First-principles data

When Ba2NF (R-3m) is calculated with G0W0@r²SCAN (with r²SCAN's spin-orbit coupling added), the calculated direct QP gap (G₀W₀+SOC) is 2.18 eV and the calculated energy difference between the lowest direct and fundamental quasiparticle gaps (G₀W₀ including spin–orbit coupling) is 0.00 eV.
When Cs3Sn2I7 (I4/mmm) is calculated with G0W0@r²SCAN (with r²SCAN's spin-orbit coupling added), the calculated direct QP gap (G₀W₀+SOC) is 1.27 eV and the calculated energy difference between the lowest direct and fundamental quasiparticle gaps (G₀W₀ including spin–orbit coupling) is 0.00 eV.